First-principles data

* gold monobromide (AuBr), sheet: HSE06@PBE calculated widest gap near the Fermi level 2.869 eV, calculated gap between filled and empty levels 2.869 eV
* Bi2Br3I3 (Cm), sheet, 1 layer: MACE-MPA-0+D3(BJ) (machine-learned potential) formation energy -0.88 eV/atom
* magnesium metavanadate (MgV2O6) (C2/m), neutral vacancy on the O sublattice (2-fold site), 27-atom cell: LDA+U net spin moment of the cell 2 μB, largest spin moment on one atom 1.670 μB
* Li2CdZnF6 (R3), substitutional Na on the Li site (3-fold site), 1 in 8: PBE (remark: doubtful: it includes the strain energy of another functional's geometry) substitution energy 0.49 eV
* 1T-hafnium disulphide (P-3m1), neutral interstitial H, under +3% of biaxial strain in the (0001) plane, 27-atom cell: vdW-DF-C09 (remark: doubtful: the moment doesn't fit the electron count, so bands are partly filled on this k-mesh) net spin moment of the cell 0.858 μB, largest spin moment on one atom 0.080 μB
* Eu2SeS (P4/mmm): PW91 (remark: doubtful) density of states within about 0.4 eV of the Fermi level 0.829 states/eV per atom, spin polarisation near the Fermi level 80.80 %
* Ru5Rh (100) (C2/m), 13.1 Å film: PBEsol surface energy 2.99 J/m2
* L12 LaPb3: PBE lattice constant a 4.978 Å, density 10.24 g/cm³, mean distance to the nearest neighbour 3.520 Å, mean distance from Pb to its 12 nearest neighbours 3.520 Å; vs measured: a = 4.902 Å (L1_2)
* WMoGeSi3 (P4mm), (110) surface, 6.8 Å film: PBEsol mean distance to the nearest neighbour 2.536 Å, distance between the film's outermost nuclei 5.011 Å, shortest distance between two atoms 2.489 Å
* K5Cl3Br2 (100) (Immm), 4.5 Å film: PBEsol ionization energy 5.95 eV
* InGaSb2 (Pmn2_1): LDA formation energy -0.08 eV/atom
* WTaS4 (P-3m1), neutral vacancy on the Ta sublattice, 48-atom cell, from the pure elements: PET-MAD-S 1.6 (machine-learned potential) (remark: doubtful: it includes the strain energy of another functional's geometry) formation energy 5.55 eV